Crystal; Case; Theory; Remark; Result
HF2⁻ attack on a Ti(OH)3-OTi(OH)3 cluster representing TiO2 with Ti–O bond rupture in aqueous medium; etchant at 1 mol/L, no additional explicit waters, path with prior binding of the new group to the metal; LC-ωPBE-D3(BJ)/SMD//B3LYP-D4; "this method missed its lab check; the change with temperature is unreliable; the metal has fewer neighbors than in many solids, so may react far more easily than its film; the metal may hold too few waters; with so few waters the barrier may be far off; ωB97M-V's barriers on metals are below measured ones; forms with a further bridge, which can be much lower, were left out"; lg(k/s⁻¹) per bond from Eyring theory at 80 °C and c(etchant) = 1 mol/L 6.2
the fourth transition state in the aqueous cleavage of the Si-Si bond of SiH2F-SiH3 (a cluster model of silicon) by NH2O⁻; "3 further explicit waters, etchant at 1 mol/L, associative path; at this point: H transfer"; ωB97M-V/SMD//B3LYP-D4; -; "IAO partial charge of the central Si 1.38 e; partial charge on the leaving silicon from intrinsic atomic orbital analysis -0.06 e"
pristine Au(111); ordered monolayer of the carboxylic acid C12H24O3 (R-COOH → RCOO* + ½ H2, R = 11-hydroxyundecyl), packing density 5.49 molecules/nm², 2 per supercell; rev-vdW-DF2; "this kind of calculation missed its lab check; such changes were mostly too negative; without the herringbone reconstruction"; work function difference (coated minus uncoated) -1.12 eV
N2O* dissociation to N2* + O* on Cl/Rh(111) with 6.0 Cl atoms/nm²; in-plane cell area 1.01 nm²; rev-vdW-DF2; -; "nitrogen-oxygen distance in the activated complex (bond being broken) 1.57 Å; magnitude of the TS imaginary frequency with the slab atoms held fixed 500 cm^-1; net adsorbate charge at the transition state from Bader analysis -0.67 e; ZPVE correction to the forward barrier height -0.08 eV"
Si/TaC(100) (single adatom, bare surface); -; rev-vdW-DF2; not checked against measurements; E_ads (vs. isolated atom, negative = bound) -4.566 eV
clean Si(111)-(2×2) adatom–rest-atom surface; "C atom (in C2H6Al; bonded to 3 H and Al; one of 2 alike) of reacted AlMe3 (split into C2H6Al (on Si) and CH3 (on Si)), adsorbed at a surface density of 0.65 × 10¹⁴ per cm²"; r2SCAN ΔSCF on r2SCAN+rVV10 geometries; "its lab check passed, but had no case like this; the real surface's full reconstruction is left out; other products may be lower"; C 1s core ionization energy (relative to the vacuum level of the surface with no adsorbate, calibrated using one experimental peak) 287.54 eV
shorted capacitor of monoclinic (P21/c) ZrO2 (001) between RuAl(110) electrodes; 8 cation planes thick, clamped to the polar phase's lattice, twofold axis a along the polar phase's long axis, CsCl-type RuAl strained to fit the film, abrupt single-domain model; PBEsol on r2SCAN+rVV10 geometries; not checked against measurements; strength of the electric field in the film perpendicular to its plane 0.4 MV/cm
fluorinated monoclinic HfO2(001), with 7.6 bridging F per nm²; "surface Hf atom (bonded to 4 O, 2 F and H; 1.1 Å below the adsorbate-free surface's top heavy atom) beside intact adsorbed Si2H6, coverage 0.95 per nm²"; HSE06 ΔSCF on r2SCAN+rVV10 geometries; "its lab check passed, but had no case like this; one of several forms of this termination; the surface is metastable, as it has a lower form; its calibration, in a metal, may not carry over; less sure for a transition metal in a compound"; Hf 4f7/2 core ionization energy (relative to the vacuum level of the surface with no adsorbate, calibrated using one experimental peak) 22.69 eV